According to DFT-r2SCAN, InMgSr (#62) has a shear elastic modulus of 18.9 GPa, an elastic modulus of 47.8 GPa, a Poisson's ratio ν of 0.26, a ρ of 4.11 g/cm3, an inverse volume compressibility of 33.1 GPa and a Ranganathan–Ostoja-Starzewski anisotropy index of 0.53.

According to DFT-r2SCAN, AuCs₃Pb₄ (#59) has a calculated Eg^dir of 1.01 eV and a bandgap calculated with spin–orbit coupling (SOC) of 0.73 eV.

According to DFT-HSE06, Bi₂CuF₁₂ (#2) has a calculated Eg^dir of 2.87 eV and a bandgap calculated with spin–orbit coupling (SOC) of 2.83 eV.

At the DFT-r2SCAN level, Ca₂Ge₂Ni₂Rh (#51) shows an occupation n_3d per Ni atom of 9.0, a centroid of the occupied Ni 3d PDOS (EF = 0) of -1.92 eV, an occupation n_4d per Rh atom of 8.5, a centroid of the occupied Rh 4d PDOS (EF = 0) of -2.60 eV, an occupation n_4s per Ge atom of 1.6 and a centroid of the occupied Ge 4s PDOS (EF = 0) of -9.11 eV.

At the DFT-r2SCAN level, AlCa₂O₆Pd (#14) shows an occupation n_4d per Pd atom of 7.7, a centroid of the occupied Pd 4d PDOS (EF = 0) of -4.30 eV, an occupation n_3p per Al atom of 0.6, a centroid of the occupied Al 3p PDOS (EF = 0) of -4.09 eV, an occupation n_2p per O atom of 5.1 and a centroid of the occupied O 2p PDOS (EF = 0) of -2.29 eV.

According to DFT-r2SCAN, CoFe₂Ga₂RhTi₂ (#115) has an absolute value of the nuclear quadrupole coupling constant of cobalt of 5.83 MHz, a Co NQR frequency ν_NQR (highest line) of 1.25 MHz, a principal EFG component Vzz at the Rh site of 0.80 ×10²¹ V/m², a (Vxx − Vyy)/Vzz at the Rh site of 0.18, a principal EFG component Vzz at the Ga site of -0.64 ×10²¹ V/m² and a (Vxx − Vyy)/Vzz at the Ga site of 0.93.

At the DFT-r2SCAN level, RbNa2CuO2 (I4mm) shows a nearest-neighbour Cu–O distance of 1.78 Å, a nearest-neighbour Na–O distance of 2.31 Å and a nearest-neighbour Rb–O distance of 2.89 Å.

According to DFT-r2SCAN, Zr3NbC4 (Cmmm) (remark: metallic, and in good metals electrons carry most of the heat) has a κel at 300 K from the Wiedemann–Franz relation of 37 W/mK, a B/G of 1.32, a longitudinal acoustic velocity of 8.58 km s⁻¹, a transverse elastic wave velocity vt of 5.27 km s⁻¹, a mean acoustic wave velocity of 5.82 km s⁻¹, a characteristic Debye temperature Θ of 745 K and a glass limit of κ_lat of 2.0 W/mK.